| formula | case | theory | remark | result |
|---|---|---|---|---|
| the aqueous oxidation of the Si-Ge bond of Si(GeH3)2F-GeH3 (a cluster model of SiGe) by HO2⁻ | 3 further explicit waters, etchant at 1 mol/L, multistep oxidation | PBE0-D3(BJ)/SMD//B3LYP-D4 | this method missed its lab check; rough, as its top isn't a saddle; ωB97M-V's barriers for Ge and SiGe are far above those from measured etch rates | activation free energy at 25 °C (largest rise from the reactants or any earlier minimum, on or off the pathway) 41.3 kJ/mol; decadic logarithm of the Eyring–Polanyi rate per bond in s⁻¹ at 25 °C with etchant at 1 mol dm⁻³ 5.6 |
| the aqueous cleavage of the Si-O bond of Si(NHSiH3)(OSiH3)(OH)-OSiH3 (a cluster model of silicon oxynitride) by H3PO4 | 3 further explicit waters, etchant at 1 mol/L, associative path | ωB97M-V/C-PCM//B3LYP-D4 | this method missed its lab check | maximum Gibbs energy rise from the reactants or any minimum to a later transition state at 25 °C 68.7 kJ/mol; decadic logarithm of the Eyring–Polanyi rate per bond in s⁻¹ at 25 °C with etchant at 1 mol dm⁻³ 0.8 |
| the aqueous cleavage of the Si-N bond of SiF3-N(SiH3)2 (a cluster model of silicon nitride) by H2PO4⁻ | 3 further explicit waters, etchant at 1 mol/L, a second alternative to the lowest path found, associative path | r2SCAN-D4/SMD//B3LYP-D4 | this method missed its lab check; ωB97M-V's Si-N barriers are far below those from measured etch rates | maximum Gibbs energy rise from the reactants or any minimum to a later transition state at 25 °C 40.3 kJ/mol |
| the aqueous cleavage of the Si-N bond of Si(NH2)3-NHSi(OH)3 (a cluster model of silicon nitride) by water (helped by H3PO4) | 3 further explicit waters, etchant at 1 mol/L, associative path | ωB97M-V/SMD//B3LYP-D4 | this method missed its lab check; probably overstates the barrier, as another protonated group would leave first; another path, with a much lower barrier, may be taken instead; ωB97M-V's Si-N barriers are far below those from measured etch rates | activation free energy at 25 °C (largest rise from the reactants or any earlier minimum, on or off the pathway) 86.9 kJ/mol; decadic logarithm of the Eyring–Polanyi rate per bond in s⁻¹ at 25 °C with etchant at 1 mol dm⁻³ -2.4 |
| aqueous acid attack by H$_{3}$O⁺ on cluster-modeled SiCN (Si(CH$_{3}$)$_{2}$(NH$_{2}$)-NHSiH$_{3}$) with hydrolytic Si-N bond rupture | associative pathway, 3 additional explicit waters, etchant concentration 1 mol/L | r2SCAN-D4/SMD//B3LYP-D4 | this method missed its lab check; ωB97M-V's Si-N barriers are far below those from measured etch rates | maximum Gibbs energy rise from the reactants or any minimum to a later transition state at 25 °C 35.3 kJ/mol; decadic logarithm of the Eyring–Polanyi rate per bond in s⁻¹ at 25 °C with etchant at 1 mol dm⁻³ 6.6 |
| the aqueous cleavage of the Si-N bond of Si(NH2)F2-NH2 (a cluster model of silicon nitride) by H3PO4 | 3 further explicit waters, etchant at 1 mol/L, associative path | ωB97M-V/C-PCM//B3LYP-D4 | this method missed its lab check; ωB97M-V's Si-N barriers are far below those from measured etch rates | maximum Gibbs energy rise from the reactants or any minimum to a later transition state at 25 °C 59.6 kJ/mol; decadic logarithm of the Eyring–Polanyi rate per bond in s⁻¹ at 25 °C with etchant at 1 mol dm⁻³ 2.3 |
| aqueous cleavage of the Hf-N bond of Hf(NH2)3-NHHf(NH2)3 (a cluster model of a nitrogen-rich nitride of Hf) by F⁻ | 3 additional explicit water molecules, 1 M etchant, pathway in which the metal first binds the incoming group | PBE0-D3(BJ)/SMD//B3LYP-D4 | this method missed its lab check; the metal has fewer neighbors than in many solids, so may react far more easily than its film; the metal may hold too few waters; ωB97M-V's barriers on metals are below measured ones; forms with a further bridge, which can be much lower, were left out | maximum Gibbs energy rise from the reactants or any minimum to a later transition state at 25 °C 33.3 kJ/mol; decadic logarithm of the Eyring–Polanyi rate per bond in s⁻¹ at 25 °C with etchant at 1 mol dm⁻³ 7.0 |
| Si-O scission by F⁻ (aqueous, HSQ cluster model SiH(OH)$_{2}$-OSiH$_{3}$) | associative pathway, 3 additional explicit waters, etchant concentration 1 mol/L | PBE0-D3(BJ)/SMD//B3LYP-D4 | this method missed its lab check | maximum Gibbs energy rise from the reactants or any minimum to a later transition state at 25 °C 51.6 kJ/mol; decadic logarithm of the Eyring–Polanyi rate per bond in s⁻¹ at 25 °C with etchant at 1 mol dm⁻³ 3.7 |
| Si-N bond scission by aqueous H$_{3}$PO$_{4}$ in Si(NHSiH$_{3}$)$_{3}$-NH$_{2}$ (a model cluster for Si3N4) | associative pathway, 3 additional explicit waters, etchant concentration 1 mol/L | r2SCAN-D4/SMD//B3LYP-D4 | this method missed its lab check; ωB97M-V's Si-N barriers are far below those from measured etch rates | maximum Gibbs energy rise from the reactants or any minimum to a later transition state at 25 °C 26.9 kJ/mol; decadic logarithm of the Eyring–Polanyi rate per bond in s⁻¹ at 25 °C with etchant at 1 mol dm⁻³ 8.1 |
| aqueous cleavage of the Ge-O bond of GeH2(GeH3)-OH (a cluster model of germanium) by HF2⁻ | 1 M etchant, 3 more waters treated explicitly, associative channel, distinct from the lowest-lying path found | PBE0-D3(BJ)/SMD//B3LYP-D4 | this method missed its lab check; rough, as a constrained structure stands in for a saddle | maximum Gibbs energy rise from the reactants or any minimum to a later transition state at 25 °C 61.0 kJ/mol |
| aqueous Ti(OH)$_{2}$F-OTi(OH)$_{3}$ + H$_{3}$PO$_{4}$ reaction (Ti–O cleavage, TiO$_{2}$ cluster model) | with 3 more explicit water molecules and 1 mol dm⁻³ etchant, entering group attaches to the metal first, not the most favourable route found | PBE0-D3(BJ)/SMD//B3LYP-D4 | this method missed its lab check; rough, as a constrained structure stands in for a saddle; the metal has fewer neighbors than in many solids, so may react far more easily than its film; the metal may hold too few waters; ωB97M-V's barriers on metals are below measured ones; forms with a further bridge, which can be much lower, were left out | maximum Gibbs energy rise from the reactants or any minimum to a later transition state at 25 °C 47.7 kJ/mol |
| NH$_{3}$-facilitated water attack on cluster-modeled SiO$_{2}$ (Si(OH)$_{3}$-OSiH$_{3}$) with Si-O bond rupture in an aqueous medium | associative pathway, 3 additional explicit waters, etchant concentration 1 mol/L | LC-ωPBE-D3(BJ)/SMD//B3LYP-D4 | this method missed its lab check | maximum Gibbs energy rise from the reactants or any minimum to a later transition state at 25 °C 64.7 kJ/mol; decadic logarithm of the Eyring–Polanyi rate per bond in s⁻¹ at 25 °C with etchant at 1 mol dm⁻³ 1.5 |
| the aqueous cleavage of the Si-H bond of SiF3-H by HF2⁻ | 3 further explicit waters, etchant at 1 mol/L, associative path | LC-ωPBE-D3(BJ)/SMD//B3LYP-D4 | this method missed its lab check; rough, as its top isn't a saddle | maximum Gibbs energy rise from the reactants or any minimum to a later transition state at 25 °C 32.9 kJ/mol; decadic logarithm of the Eyring–Polanyi rate per bond in s⁻¹ at 25 °C with etchant at 1 mol dm⁻³ 7.0 |
| attack of aqueous HF on Si(SiH$_{3}$)(SnH$_{3}$)(OH)–H (molecular model of SiGeSn) with Si–H bond rupture | associative pathway, 3 additional explicit waters, etchant concentration 1 mol/L | ωB97M-V/C-PCM//B3LYP-D4 | this method missed its lab check | maximum Gibbs energy rise from the reactants or any minimum to a later transition state at 25 °C 74.4 kJ/mol; decadic logarithm of the Eyring–Polanyi rate per bond in s⁻¹ at 25 °C with etchant at 1 mol dm⁻³ -0.2 |
| rupture of the Si–N bond of Si(NHSiH$_{3}$)$_{3}$-NH$_{2}$ (a molecular model of silicon nitride) by a water molecule aided by the H$_{2}$PO$_{4}$⁻ anion under aqueous conditions | 1 M etchant, 3 more waters treated explicitly, associative channel, distinct from the lowest-lying path found | LC-ωPBE-D3(BJ)/SMD//B3LYP-D4 | this method missed its lab check; ωB97M-V's Si-N barriers are far below those from measured etch rates | maximum Gibbs energy rise from the reactants or any minimum to a later transition state at 25 °C 69.5 kJ/mol |
| Si–H bond-breaking reaction of the model silicon cluster Si(SiH$_{3}$)$_{3}$-H with NH$_{2}$O⁻ in water | associative pathway, 3 additional explicit waters, etchant concentration 1 mol/L | r2SCAN-D4/SMD//B3LYP-D4 | this method missed its lab check | maximum Gibbs energy rise from the reactants or any minimum to a later transition state at 25 °C 70.1 kJ/mol; decadic logarithm of the Eyring–Polanyi rate per bond in s⁻¹ at 25 °C with etchant at 1 mol dm⁻³ 0.5 |
| oxidative attack of HO$_{2}$⁻ on the Si–Si bond of the SiH$_{2}$(OH)–SiH(SiH$_{3}$)$_{2}$ cluster model of Si in water | multistep oxidation in 1 M etchant with 3 extra explicit solvent waters | r2SCAN-D4/SMD//B3LYP-D4 | this method missed its lab check | maximum Gibbs energy rise from the reactants or any minimum to a later transition state at 25 °C 32.2 kJ/mol; decadic logarithm of the Eyring–Polanyi rate per bond in s⁻¹ at 25 °C with etchant at 1 mol dm⁻³ 7.1 |
| the aqueous cleavage of the Si-Ge bond of SiHF2-GeH3 (a cluster model of SiGe) by HF | 3 further explicit waters, etchant at 1 mol/L, associative path | ωB97M-V/SMD//B3LYP-D4 | this method missed its lab check; ωB97M-V's barriers for Ge and SiGe are far above those from measured etch rates | maximum Gibbs energy rise from the reactants or any minimum to a later transition state at 25 °C 64.1 kJ/mol; decadic logarithm of the Eyring–Polanyi rate per bond in s⁻¹ at 25 °C with etchant at 1 mol dm⁻³ 1.6; log_10 of the second-order transition-state theory rate constant per bond in M⁻¹ s⁻¹ (25 °C, dilute limit) 1.6 |
| the aqueous oxidation of the Si-Si bond of SiH3-SiH3 (a cluster model of silicon) by H2O2 with HCl | 3 further explicit waters, etchant at 1 mol/L, its parts already together, one-step oxidation | LC-ωPBE-D3(BJ)/SMD//B3LYP-D4 | this method missed its lab check | maximum Gibbs energy rise from the reactants or any minimum to a later transition state at 25 °C 163.9 kJ/mol; decadic logarithm of the Eyring–Polanyi rate per bond in s⁻¹ at 25 °C with the pre-formed etchant complex at 1 mol dm⁻³ -15.9 |
| aqueous reaction in which water, with the aid of H$_{3}$PO$_{4}$, breaks the Si-Br bond on post-halogen-etch silicon (modeled as the cluster Si(SiH$_{3}$)$_{3}$-Br) | 3 additional explicit water molecules, 1 M etchant, direct pathway without an adduct, not the lowest path found | PBE0-D3(BJ)/SMD//B3LYP-D4 | this method missed its lab check | maximum Gibbs energy rise from the reactants or any minimum to a later transition state at 25 °C 55.1 kJ/mol |
| SiON wet-etch step in which F⁻ cleaves the Si-O bond of the model cluster Si(NHSiH$_{3}$)(OSiH$_{3}$)(OH)-OSiH$_{3}$ in water | associative pathway, 3 additional explicit waters, etchant concentration 1 mol/L | ωB97M-V/SMD//B3LYP-D4 | this method missed its lab check | maximum Gibbs energy rise from the reactants or any minimum to a later transition state at 25 °C 66.7 kJ/mol; decadic logarithm of the Eyring–Polanyi rate per bond in s⁻¹ at 25 °C with etchant at 1 mol dm⁻³ 1.1; log_10 of the second-order transition-state theory rate constant per bond in M⁻¹ s⁻¹ (25 °C, dilute limit) 1.1 |
| the aqueous cleavage of the Ti-N bond of Ti(OH)3-NHTi(OH)3 (a cluster model of the oxidised surface of a nitride of Ti) by HF with H3O⁺ | 3 further explicit waters, etchant at 1 mol/L, its parts already together, a path on which the metal first binds the new group | r2SCAN-D4/SMD//B3LYP-D4 | this method missed its lab check; the metal has fewer neighbors than in many solids, so may react far more easily than its film; the metal may hold too few waters; ωB97M-V's barriers on metals are below measured ones; forms with a further bridge, which can be much lower, were left out | maximum Gibbs energy rise from the reactants or any minimum to a later transition state at 25 °C 15.0 kJ/mol; decadic logarithm of the Eyring–Polanyi rate per bond in s⁻¹ at 25 °C with the pre-formed etchant complex at 1 mol dm⁻³ 10.2 |
| OH⁻-induced splitting of Ge(OH)$_{3}$-SnH$_{3}$ (GeSn model cluster) at its Ge–Sn bond under aqueous conditions | associative pathway, 3 additional explicit waters, etchant concentration 1 mol/L | ωB97M-V/C-PCM//B3LYP-D4 | this method missed its lab check | maximum Gibbs energy rise from the reactants or any minimum to a later transition state at 25 °C 56.6 kJ/mol; decadic logarithm of the Eyring–Polanyi rate per bond in s⁻¹ at 25 °C with etchant at 1 mol dm⁻³ 2.9 |
| aqueous cleavage of the Si-O bond of SiH2(OSiH3)-OSiH3 (a cluster model of hydrogen silsesquioxane) by water (helped by H3PO4) | 3 additional explicit water molecules, 1 M etchant, direct pathway without an adduct, not the lowest path found | LC-ωPBE-D3(BJ)/SMD//B3LYP-D4 | this method missed its lab check | maximum Gibbs energy rise from the reactants or any minimum to a later transition state at 25 °C 77.0 kJ/mol |